Task: estimate the rev-vdW-DF2 result for the band of the bend of SiH bonded to three Si (2 modes per cell) at the reacting site after the step SiH2* → SiH* + H* (bridging neighbouring atoms of two dimers in one row (Si and Ge)) on otherwise clean Si(001)-2×1 (2.4 nm² cell) (remark: not checked against measurements; the product may have lower forms).
Answer: integrated IR absorption intensity per cell, polarised along the surface normal 0.1 km/mol

Q: What does r2SCAN+rVV10 give for the band of the bend of OH bonded to Si (mixed with the motion of the slab's own bonds; Si-O stretch of OH bonded to Si; one mode per cell) at the reacting site after the step O-H* + SiH2I2 → O-SiH2I* + HI on amorphous SiO2 with 4.1 OH per nm² (1.5 nm² cell) (remark: not checked against measurements; one small patch, and a learned potential made the glass; the product may have lower forms)?
A: The integrated IR absorption intensity per cell, polarised along the surface normal is 0.1 km/mol.